Simulation summary

Mo6DyS8 (R-3, rhombohedral)
functional: r2SCAN
remark: metallic, and in good metals electrons carry most of the heat
bulk over shear modulus: 2.02
longitudinal sound speed: 5.14 km/s
transverse sound speed: 2.81 km/s
mean sound speed: 3.13 km/s
Debye temperature: 355 K
minimum lattice thermal conductivity: 0.87 W/(m K)

InCa4Sb (P4/mmm, tetragonal)
functional: r2SCAN
remark: metallic, and in good metals electrons carry most of the heat
bulk over shear modulus: 1.49
longitudinal sound speed: 4.37 km/s
transverse sound speed: 2.60 km/s
mean sound speed: 2.88 km/s
Debye temperature: 260 K
minimum lattice thermal conductivity: 0.49 W/(m K)

Sn2InMnSe5 (Cmc21, orthorhombic)
functional: r2SCAN+rVV10
remark: metallic, and in good metals electrons carry most of the heat
bulk over shear modulus: 1.90
longitudinal sound speed: 2.69 km/s
transverse sound speed: 1.50 km/s
mean sound speed: 1.67 km/s
Debye temperature: 167 K
minimum lattice thermal conductivity: 0.36 W/(m K)

LaGaSn2 (P4/mmm)
functional: r2SCAN
remark: metallic, and in good metals electrons carry most of the heat
bulk over shear modulus: 1.69
longitudinal sound speed: 3.88 km/s
transverse sound speed: 2.23 km/s
mean sound speed: 2.48 km/s
Debye temperature: 249 K
minimum lattice thermal conductivity: 0.53 W/(m K)

Rh2FeV (P4/mmm, tetragonal)
functional: r2SCAN
remark: metallic, and in good metals electrons carry most of the heat
bulk over shear modulus: 2.10
longitudinal sound speed: 6.00 km/s
transverse sound speed: 3.24 km/s
mean sound speed: 3.62 km/s
Debye temperature: 454 K
minimum lattice thermal conductivity: 1.2 W/(m K)

AuPd6Te (Fm-3m, cubic)
functional: r2SCAN
remark: metallic, and in good metals electrons carry most of the heat
bulk over shear modulus: 4.93
longitudinal sound speed: 4.06 km/s
transverse sound speed: 1.62 km/s
mean sound speed: 1.84 km/s
Debye temperature: 217 K
minimum lattice thermal conductivity: 0.64 W/(m K)

Al6AuLa (P4/mmm, tetragonal)
functional: r2SCAN
remark: metallic, and in good metals electrons carry most of the heat
bulk over shear modulus: 1.91
longitudinal sound speed: 5.32 km/s
transverse sound speed: 2.95 km/s
mean sound speed: 3.29 km/s
Debye temperature: 360 K
minimum lattice thermal conductivity: 0.84 W/(m K)

Na(C2H5O2N)(NO3) (Cc)
functional: r2SCAN
bulk over shear modulus: 2.80
longitudinal sound speed: 4.38 km/s
transverse sound speed: 2.15 km/s
mean sound speed: 2.42 km/s
Debye temperature: 336 K
minimum lattice thermal conductivity: 1.1 W/(m K)

aluminate sodalite Al6Ca4O12Te
functional: r2SCAN
bulk over shear modulus: 3.05
longitudinal sound speed: 6.96 km/s
transverse sound speed: 3.33 km/s
mean sound speed: 3.74 km/s
Debye temperature: 436 K
minimum lattice thermal conductivity: 1.2 W/(m K)

Mg4La3 (I4/mmm, tetragonal)
functional: r2SCAN
remark: metallic, and in good metals electrons carry most of the heat
bulk over shear modulus: 1.55
longitudinal sound speed: 3.76 km/s
transverse sound speed: 2.22 km/s
mean sound speed: 2.46 km/s
Debye temperature: 237 K
minimum lattice thermal conductivity: 0.48 W/(m K)

Al4Zn2Ca (Cmmm, orthorhombic)
functional: r2SCAN
remark: metallic, and in good metals electrons carry most of the heat
bulk over shear modulus: 2.35
longitudinal sound speed: 5.56 km/s
transverse sound speed: 2.90 km/s
mean sound speed: 3.24 km/s
Debye temperature: 367 K
minimum lattice thermal conductivity: 0.91 W/(m K)

PtCoLa2C (P4/mmm, tetragonal)
functional: r2SCAN
remark: metallic, and in good metals electrons carry most of the heat
bulk over shear modulus: 2.66
longitudinal sound speed: 4.14 km/s
transverse sound speed: 2.07 km/s
mean sound speed: 2.32 km/s
Debye temperature: 253 K
minimum lattice thermal conductivity: 0.62 W/(m K)

C7H11MnN2O4P (P21)
functional: r2SCAN+rVV10
bulk over shear modulus: 1.97
longitudinal sound speed: 4.52 km/s
transverse sound speed: 2.49 km/s
mean sound speed: 2.77 km/s
Debye temperature: 394 K
minimum lattice thermal conductivity: 1.2 W/(m K)

Ru5NiSc6 (Immm, orthorhombic)
functional: r2SCAN
remark: metallic, and in good metals electrons carry most of the heat
bulk over shear modulus: 2.38
longitudinal sound speed: 5.64 km/s
transverse sound speed: 2.93 km/s
mean sound speed: 3.27 km/s
Debye temperature: 386 K
minimum lattice thermal conductivity: 1.0 W/(m K)

Ag4Mg5Sc (P4/mmm, tetragonal)
functional: r2SCAN
remark: metallic, and in good metals electrons carry most of the heat
bulk over shear modulus: 2.40
longitudinal sound speed: 4.39 km/s
transverse sound speed: 2.27 km/s
mean sound speed: 2.54 km/s
Debye temperature: 283 K
minimum lattice thermal conductivity: 0.69 W/(m K)

AgLiO (I4/mmm, tetragonal)
functional: r2SCAN
bulk over shear modulus: 2.87
longitudinal sound speed: 4.42 km/s
transverse sound speed: 2.15 km/s
mean sound speed: 2.42 km/s
Debye temperature: 305 K
minimum lattice thermal conductivity: 0.87 W/(m K)

GaCoZr (P-62m, hexagonal)
functional: r2SCAN
remark: metallic, and in good metals electrons carry most of the heat
bulk over shear modulus: 1.99
longitudinal sound speed: 5.54 km/s
transverse sound speed: 3.04 km/s
mean sound speed: 3.39 km/s
Debye temperature: 404 K
minimum lattice thermal conductivity: 1.0 W/(m K)

CrLaBaO4 (I4mm, tetragonal)
functional: r2SCAN+U
bulk over shear modulus: 1.90
longitudinal sound speed: 6.09 km/s
transverse sound speed: 3.39 km/s
mean sound speed: 3.77 km/s
Debye temperature: 465 K
minimum lattice thermal conductivity: 1.2 W/(m K)

W2CuTbO8 (P-1, triclinic)
functional: r2SCAN
bulk over shear modulus: 2.57
longitudinal sound speed: 4.82 km/s
transverse sound speed: 2.44 km/s
mean sound speed: 2.74 km/s
Debye temperature: 352 K
minimum lattice thermal conductivity: 1.0 W/(m K)

BaNiSe2O8 (R-3, rhombohedral)
functional: r2SCAN+U
bulk over shear modulus: 1.65
longitudinal sound speed: 4.52 km/s
transverse sound speed: 2.62 km/s
mean sound speed: 2.91 km/s
Debye temperature: 362 K
minimum lattice thermal conductivity: 0.95 W/(m K)

Pd3Te8 (R-3)
functional: r2SCAN+rVV10
remark: metallic, and in good metals electrons carry most of the heat
bulk over shear modulus: 2.26
longitudinal sound speed: 3.73 km/s
transverse sound speed: 1.97 km/s
mean sound speed: 2.20 km/s
Debye temperature: 224 K
minimum lattice thermal conductivity: 0.50 W/(m K)

SrCa2Cu6 (P6/mmm)
functional: r2SCAN
remark: metallic, and in good metals electrons carry most of the heat
bulk over shear modulus: 2.26
longitudinal sound speed: 4.21 km/s
transverse sound speed: 2.22 km/s
mean sound speed: 2.48 km/s
Debye temperature: 271 K
minimum lattice thermal conductivity: 0.65 W/(m K)

NbAsSe5 (P21/m, monoclinic)
functional: r2SCAN+rVV10
remark: metallic, and in good metals electrons carry most of the heat
bulk over shear modulus: 1.60
longitudinal sound speed: 3.24 km/s
transverse sound speed: 1.89 km/s
mean sound speed: 2.10 km/s
Debye temperature: 220 K
minimum lattice thermal conductivity: 0.49 W/(m K)

CuSe3O9 (Cc, monoclinic)
functional: r2SCAN
bulk over shear modulus: 1.15
longitudinal sound speed: 2.97 km/s
transverse sound speed: 1.88 km/s
mean sound speed: 2.07 km/s
Debye temperature: 247 K
minimum lattice thermal conductivity: 0.60 W/(m K)